Calculated properties

Calculations on a Ga atom (with a share of the trapped electrons; neighbours O at 1.89, 1.91 and 1.95 Å; nearest metal Ga at 2.57 Å; 1.49 Å from the defect) at an O vacancy (charge 0; the missing O was bonded to 1 In and 2 Ga; nearest metals Ga at 1.5 Å, Ga at 1.7 Å, In at 2.4 Å, In at 3.2 Å and Ga at 3.6 Å) in a-InGaZnO4 cooled at a rate of 3 × 10¹² K/s with r2SCAN (remark: not checked against measurements; a learned potential made the glass; with the core hole its sign may differ) yield an initial-state ΔBE(Ga 1s) vs. the Ga mean in the defect-free film of 0.58 eV and an initial-state contribution to the Ga 1s binding energy shift, referenced to the same atom with no defect present of 0.17 eV.